Computed values

Formula	Symmetry	Method	min. I–1NN distance [Å]	d_max from I to its first coordination shell [Å]
BiRhI6	C2, #5	r²SCAN+D3(BJ)	2.692	3.052